Calculated properties

the (010) orthorhombic AlAu₂Zn₂ surface in Cmc2₁ (13.7 Å film) was studied in r²SCAN, where its specific surface energy equals 1.20 J/m2. The (10-10) surface of Hf2N in P-3m1 (16.7 Å film) was studied in PBEsol, where its specific surface energy equals 2.76 J/m2. The (11-20) surface of Mn4AlSnC2 in P-6m2 (7.3 Å film) was studied in PBEsol (remark: not the ground state), where its specific surface energy equals 1.92 J/m2. Within HSE06, the (110) tetragonal Ag₄Au₅Zn₄ surface in I4/m (21.3 Å film) (remark: doubtful: it includes the strain energy of another functional's geometry) is found to have a specific surface energy of 0.94 J/m2.